Simulation summary

HfPtGa [No. 187] / HSE06 hybrid DFT / bulk modulus K: 161 GPa
Nb5Mo3 [No. 123], at 6 GPa / r2SCAN meta-GGA / mean atomic volume: 16.5 Å3/atom